1. bare RuAl(110) surface, surface Ru atom (bonded to 6 Al and 4 Ru, and to F and B of the adsorbate; 0.1 Å above the adsorbate-free surface's top heavy atom; one of 2 alike) beside intact adsorbed BF3, θ = 1.00 nm⁻²: r2SCAN+rVV10 minimum bond distance r_min(Ru–Al) 2.57 Å, maximum Ru–Al bond length 2.62 Å, Ru-Ru bond length (min) 2.97 Å, d_max(Ru–Ru) 3.02 Å, length of the Ru-F bond to the adsorbed species 2.41 Å, length of the Ru-B bond to the adsorbed species 2.44 Å
2. isolated neutral Br–Ba atom pair, most stable electronic state found: scalar-relativistic r2SCAN energy of the highest occupied orbital at an internuclear distance of 1.3 Å -2.72 eV, energy of the highest occupied orbital at an internuclear distance of 1.4 Å -2.10 eV, energy of the highest occupied orbital at an internuclear distance of 1.5 Å -2.25 eV, energy of the highest occupied orbital at an internuclear distance of 1.6 Å -2.65 eV, energy of the highest occupied orbital at an internuclear distance of 1.8 Å -2.69 eV, energy of the highest occupied orbital at an internuclear distance of 2 Å -2.71 eV
3. carbon-depositing step CNH2* → NH2* + C* on mixed aluminum/nickel-terminated NiAl(110): harmonic transition-state theory on r2SCAN+rVV10//rev-vdW-DF2 (remark: the same calculation in rev-vdW-DF2 missed its lab check on barriers) decadic logarithm of the forward rate coefficient in s⁻¹ at 200 °C 5.1, decadic logarithm of the forward rate coefficient in s⁻¹ at 300 °C 6.4, decadic logarithm of the forward rate coefficient in s⁻¹ at 400 °C 7.4, log10(k_rev/s⁻¹) at 300 °C, per site at unit coverages 3.6
4. calcium-doped HfO2 in the polar Pca2_1 phase, Ca on 3.12% of cation sites with compensating V_O on 1.56% of O sites, (001)-oriented film at -2% epitaxial strain, biaxial, one Hf31CaO63 special quasirandom structure, uniform switching through the t-phase: HSE06 on r2SCAN+rVV10 geometries (remark: not checked against measurements) polarisation switching barrier 62.3 meV per formula unit
5. gas-phase reaction Mo(CO)6 → Mo(CO)5 + CO: PBE0-D3(BJ) (remark: the same calculation in ωB97M-V missed its lab check) molar enthalpy of reaction at 298 K 170.3 kJ mol⁻¹, ΔS at 298 K and 1 bar 167 J/(mol K)
6. β-Si3N4(0001) with 6.0 NH2 and 6.0 NH per nm², band of the N-H stretch of NH bonded to two Si (one mode per cell) at the reacting site after the step N-HfCl3* + NH3 → N-HfCl2(NH2)* + HCl (earlier: HfCl4 binds at N-H and loses Cl as HCl), 1.5 nm² cell: rev-vdW-DF2 (remark: such values missed their lab check in r2SCAN+rVV10; the product may have lower forms) harmonic vibrational wavenumber ν̃ 3356 cm-1
7. monoclinic ZrO2 [P21/c], C on O's site next to interstitial H, charge 0, spin 1/2, on the O site with 3 Zr at a mean 2.09 Å, about C1 symmetry, nucleus: Zr with 6 O at 2.04 to 2.29 Å and 1 C at 2.33 Å, 2.33 Å from the atom with the most spin: DD-PBE0 on HSE06 geometries (remark: this charge is never the stable one) quadrupole interaction constant eQV_zz/h for zirconium-91 -23.5 MHz, Voronoi spin population of the atom 0.046 electrons
8. amorphous InGaZnO with metal composition In:Ga:Zn = 1:1:2 in atomic ratio: r2SCAN (remark: a learned potential made the glass) mean atomic charge of In from Bader analysis 1.93 e, mean atomic charge of Ga from Bader analysis 1.93 e, mean atomic charge of Zn from Bader analysis 1.31 e, mean atomic charge of O from Bader analysis -1.30 e